{"formula": "iron indium rhodium oxide Fe3InRh2O9", "sg": "R-3c", "xc": "r2SCAN+U", "mass density [g/cm³]": 6.31, "energy relative to the most stable decomposition products [meV atom⁻¹]": 28}
{"formula": "Ca5GeP2", "sg": "I-4m2", "xc": "r²SCAN", "volume per atom [Å³ per atom]": 31.0}
{"formula": "vanadium osmium boride V5Os3B12", "sg": "P-6m2", "xc": "r²SCAN", "volume per atom [Å³ per atom]": 8.8}
{"formula": "Sr2Ca2Cu2Fe2O9", "sg": "P4/mmm", "xc": "r2SCAN+U", "formation energy per atom [eV/atom]": -2.24}
{"formula": "calcium bismuth chloride Ca2BiCl", "sg": "P6_3/mmc", "xc": "r²SCAN", "formation energy per atom [eV/atom]": -1.53}
{"formula": "C3Sb4", "sg": "P321", "xc": "r2SCAN+rVV10", "net magnetic moment μ [Bohr magnetons per atom]": 0.00}
{"formula": "iron iridium silicide FeIrSi", "sg": "Pnma", "xc": "r²SCAN", "mass density [g/cm³]": 11.20, "energy relative to the most stable decomposition products [meV atom⁻¹]": 72, "atomisation energy per atom [eV/atom]": 5.92, "N(EF) [per eV per atom]": 0.15}
{"formula": "barium tin carbide Ba4SnC3", "sg": "C2/m", "xc": "HSE06", "calculated bandgap energy [eV]": 0.58}